First-principles data

α-cristobalite SiO2(101) surface with a single-silanol density of 4.9 nm⁻², reaction Zn-O-H* + Hf(NMe2)4 → Zn-O-Hf(NMe2)3* + HNMe2 (next cycle's ligand exchange; following O-H* + ZnMe2 → O-ZnMe* + CH4 and then O-ZnMe* + H2O → O-Zn(OH)* + CH4; the grafted Zn is bonded to one O and one OH of the surface), 1.63 nm² cell by ωB97M-V//r²SCAN+rVV10 (remark: not checked against measurements) → E_ads before reaction (negative = bound) -2.14 eV, E_rxn (separated products vs. separated reactants) -1.49 eV, reaction energy excluding product desorption (separated reactants to adsorbed products) -2.85 eV, energy needed to release the adsorbed product into the gas phase 1.36 eV
beta-trisilicon tetranitride, point defect N_Si, charge +1, atom: N with 4 N at 1.51 to 1.54 Å, part of the defect by HSE06 ΔSCF on r²SCAN geometries (remark: such values missed their lab check) → N 1s core-level binding energy shift relative to the average over N sites in the perfect crystal 8.55 eV
gaseous B2Cl4, name: diboron tetrachloride by B2GP-PLYP-D3(BJ)//ωB97X-D3(BJ) (remark: not checked against measurements) → electron affinity (vertical) 0.20 eV, E(neutral) − E(anion) at the anion's equilibrium geometry 2.21 eV
gaseous RuEt, name: ethylruthenium by ωB97M-V without VV10//ωB97X-D3(BJ) (remark: a species has a lower, rearranged form) → μ 1.61 D